Calculated properties

formula	space group	case	theory	volume [Å³/atom]
NbMoCN	R3m	-3% biaxial strain in the (0001) plane	WC	10.4